DFT results

At the HSE06 on r²SCAN geometries level, a Ga atom (bonded to 5 O; 2.93 Å from the defect) at interstitial H (charge -1; as H on metal; nearest metals Zn at 1.6 Å, In at 2.1 Å, Ga at 2.3 Å, Ga at 2.9 Å and Ga at 3.0 Å) in a-InGaZnO4 (cooling rate 270 K/ps) (remark: such values missed their lab check; a learned potential made the glass; usually not the lowest form at this charge) shows a ⁷¹Ga NMR quadrupolar coupling parameter C_Q of 19.3 MHz. At the r2SCAN meta-GGA level, a Ga atom (neighbours O at 1.89, 1.92 and 1.97 Å; H at 1.55 Å; nearest metal Ga at 3.12 Å; 1.55 Å from the defect) at interstitial H (charge -1; as H on metal; nearest metals Ga at 1.6 Å, Ga at 2.4 Å, Ga at 2.6 Å, Ga at 2.9 Å and Ga at 2.9 Å) in amorphous Ga2O3 (remark: such values missed their lab check; a learned potential made the glass; the structure isn't a minimum in HSE06; usually not the lowest form at this charge; the sign means little, as η is near 1) shows a ⁷¹Ga NMR quadrupolar coupling parameter C_Q of 17.2 MHz and an EFG asymmetry parameter η of 0.92.